DFT results

Crystal  Space group  System  Functional  Remark  Result
orthorhombic LaInO$_3$  -  Ca at an interstitial site  DFT (r2SCAN)  with one In atom pushed out of its site, with the framework broken  Ca–host binding energy for a single guest atom -2.76 eV
orthorhombic ordered InAs$_{0.75}$P$_{0.25}$  Pmm2  Ca at an interstitial site  r2SCAN+rVV10  may include the filling of a band  Ca–host binding energy for a single guest atom -0.67 eV; insertion voltage for a single Ca atom -0.33 V
rhombohedral NiGe$_{64}$  R$\bar{3}$m  Ca at an interstitial site  DFT (r2SCAN)  -  Ca–host binding energy for a single guest atom -1.21 eV; insertion voltage for a single Ca atom -0.61 V; volume change on inserting one Ca atom 32.2 Å³; change in the cell's net magnetic moment due to a single calcium interstitial 0.00 μB
trigonal In$_2$Al$_4$O$_9$  P$\bar{3}$c1  Ca at an interstitial site  DFT (r2SCAN)  for that concentration alone, with the framework broken  Ca–host binding energy for a single guest atom -1.65 eV